formula & symmetry & case & functional & remark & result \\
\hline
InBr & Fm-3m & - & r²SCAN & without LO-TO splitting & top zone-centre optical mode 44 cm^-1 \\
ScAuCo$_4$ & #216 & - & r²SCAN+rVV10 & - & DOS near E$_F$ (about ±0.2 eV) 0.919 states/eV per atom; degree of spin polarisation around E$_F$ -67.15 %; maximum spin magnetic moment on a single atom 1.844 Bohr magnetons \\
MgRhZn & #189 & - & GGA-PBEsol & - & incompressibility 112 GPa \\
Ba$_2$SrP$_2$O$_6$ & #12 & - & GGA-PBEsol & - & cell volume per atom 15.5 Å³ per atom \\
Y$_3$Al & #221 & - & mBEEF & - & DOS near E$_F$ (about ±0.2 eV) 1.216 states/eV per atom; mean Fermi velocity ⟨v$_F$⟩ 2.995 10⁵ m/s \\
TaV$_3$C$_2$N$_2$ & #156 & - & HSE & doubtful: it includes the strain energy of another functional's geometry & ΔE$_f$ -0.64 eV/atom \\
Co$_4$HfNbSi$_4$ & #65 & uniaxial strain ε = +2.4% along [100] & GGA-PBEsol & - & cell volume per atom 12.9 Å³ per atom \\
LaReSi$_2$ & #63 & - & HSE12s & - & DOS near E$_F$ (about ±0.2 eV) 0.349 states/eV per atom \\
GaBiSe$_4$ & #65 & - & r²SCAN & - & calculated band gap 0.00 eV \\
Y2SiSe & P4/mmm & - & HSE & - & calculated band gap 0.00 eV \\
Ba$_2$La$_4$S$_5$O$_3$ & #8 & - & PBEsol+D3 & doubtful: it includes the strain energy of another functional's geometry & formation energy referenced to the Fd-3m phases of BaLa$_2$O$_4$ and BaLa$_2$S$_4$ 18.84 meV/atom \\
Ba2Al2O5 & C2/m & - & r²SCAN+D3(BJ)-ATM & - & electron effective mass 0.77 mₑ \\
tetragonal RbLi2TeF & P4/mmm, #123 & - & r²SCAN & - & calculated min. direct gap 2.309 eV \\
Al3P2As & Imm2 & +1% biaxial strain in the (100) plane & optB88-vdW & - & strain energy 2.198 meV/atom; average in-plane stress (tensile positive) 1.629 GPa \\
ZrAuCuSn & #216 & - & GGA-PBEsol & - & lowest Γ-point phonon frequency excluding acoustic modes (imaginary reported as negative) 98.72 cm^-1 \\
LaFeCo2 & R-3m & - & GGA-PBEsol & - & longitudinal wave speed c$_L$ in a polycrystal 4.575 km/s; transverse acoustic velocity v$_T$ in polycrystalline form 2.334 km/s; elastic Debye temperature θ$_D$ 303.3 K \\
TiMoSi$_3$C$_5$ & #156 & - & MS2 & - & DOS near E$_F$ (about ±0.2 eV) 0.287 states/eV per atom \\
CdHgS$_2$ & #122 & - & HSE & - & lowest Γ-point phonon frequency excluding acoustic modes (imaginary reported as negative) 35.26 cm^-1 \\
Sr$_2$FeAgO$_6$ & #148 & - & GGA-PBEsol & - & lowest Γ-point phonon frequency excluding acoustic modes (imaginary reported as negative) 32.33 cm^-1 \\
NdRh2Pt3 & Cmmm & - & HSE & - & calculated band gap 0.00 eV \\
TiV$_2$SiC$_4$ & #156 & - & GGA-PBEsol & - & elastic constant C$_{33}$ 311.7 GPa; elastic constant C$_{44}$ 50.80 GPa; Poisson's ratio ν$_H$ in the Hill approximation 0.348; longitudinal wave speed c$_L$ in a polycrystal 8.431 km/s; transverse acoustic velocity v$_T$ in polycrystalline form 4.070 km/s; elastic Debye temperature θ$_D$ 606.0 K \\
KAuC$_2$ & #131 & - & GGA-PBEsol & - & lowest Γ-point phonon frequency excluding acoustic modes (imaginary reported as negative) 25.13 cm^-1; average ε$_∞$ 4.303; n$_{avg}$ (long-wavelength limit, mean over directions) 2.075; linear birefringence (e-ray index minus o-ray index) -0.396 \\
inverse perovskite Sc$_3$InN & - & -3% uniaxial deformation along [111], cell otherwise fixed & HSE & - & lowest Γ-point phonon frequency excluding acoustic modes (imaginary reported as negative) 158.5 cm^-1 \\
Na$_3$AgBr$_3$I & #8 & - & r²SCAN & - & lowest Γ-point phonon frequency excluding acoustic modes (imaginary reported as negative) 30.47 cm^-1; average ε$_∞$ 2.650; n$_{avg}$ (long-wavelength limit, mean over directions) 1.628 \\